Computed values

| Crystal | Symmetry | Functional | Formation energy per atom [eV/atom] |
|---|---|---|---|
| La3CuN | P4/mbm | r2SCAN+rVV10 | -0.6 |